At the r²SCAN+rVV10 level, the reaction O-H* + HfCp2Cl2 → O-Hf(C5H5)Cl2* + CpH (HfCp2Cl2 = dichlorobis(cyclopentadienyl)hafnium) at a full inhibitor layer of acetic acid (bound by AcOH + OH* → C2H3O2* + H2O; 3.4 per nm²) on non-crystalline SiO2 with 4.1 surface OH groups per square nanometer (1.45 nm² cell) (remark: a spectator ligand has slipped on or left its metal; one patch of a glass that a learned potential made; the slab has a lower form) shows a r‡(H–C) for the reacting atoms of 1.32 Å, a r‡(Hf–O) for the reacting atoms of 2.43 Å, a r‡(O–H) for the reacting atoms of 1.35 Å, a reacting hafnium–carbon distance at the transition state, shortest of 5 of 2.50 Å and a longest reacting Hf–C bond distance in the transition-state structure, of 5 of 2.66 Å.
According to PBEsol, Pd on Si's site paired with one Si vacancy in palladium silicide (space group P-62m, #189) (remark: not checked against measurements; the crystal distorts easily, so it may depend on the cell) has a complex binding energy for Si vacancy and Pd on Si's site (positive if bound) of 0.14 eV.
According to LDA, polar orthorhombic (Pca21) ZrO2 with La on 3.12% of the cation sites, Al on 3.12% of the cation sites and compensating vacancies on 1.56% of the O sites (stress-free, one quasi-random Zr30LaAlO63 cell, uniform polarization reversal with the polar and spacer layers swapping roles) (remark: not checked against measurements) has an E_reversed − E_initial (dopants fixed in place) of 18.5 meV per formula unit and a Ps = ΔP/2 along the c axis of 49.9 μC/cm2.
According to ωB97M-V//ωB97X-D3(BJ), gaseous Fe(CO)3 (name: tricarbonyliron) (remark: not checked against measurements; unsure, as CCSD(T) disagrees; a ground state's spin is unsure) has an adiabatic electron affinity of 1.36 eV and an anion vertical detachment energy of 2.00 eV.
According to HSE06 on r²SCAN+rVV10 geometries, Y-substituted wurtzite AlN (16.7% cation-site substitution) ((0001) film at +1% biaxial strain, one quasi-random Al40Y8N48 cell, lowest unconstrained path found for polarization reversal in 48 formula units) has a calculated bandgap (at the transition state) of 4.07 eV.
According to CCSD(T)//PBE0-D3(BJ), the gas-phase reaction HfEt4 → HfHEt3 + C2H4 (remark: not checked against measurements) has a reaction enthalpy at 298 K of 122.8 kJ/mol.
According to harmonic transition-state theory on RPBE//rev-vdW-DF2, cleavage of bromine from surface-bound SiBr3N(CH3)2, with SiBr2N(CH3)2 and Br both staying adsorbed, on C54-TiSi2(111) terminated by silicon (remark: the reactant is unbound in this method, so this means little) has a base-10 logarithm of the forward reaction rate constant in s⁻¹ at 200 °C of 5.5, a base-10 logarithm of the forward reaction rate constant in s⁻¹ at 300 °C of 6.8 and a base-10 logarithm of the forward reaction rate constant in s⁻¹ at 400 °C of 7.7.
At the r²SCAN on r²SCAN+rVV10 geometries level, an unsupported 6-cation-layer HfO2 (101) slab cleaved from the tetragonal P42/nmc phase (indexed on a 3.6 × 3.6 × 5.2 Å cell, bare, doped with 1 Ti for Hf per 45 Å² cell, dopants in the middle layers) (remark: not checked against measurements) shows a solution energy E_sol referenced to rutile-phase TiO2 and monoclinic HfO2 of 0.182 eV per Ti and a doping-induced change in vacuum-level offset (absolute value) of 0.01 eV.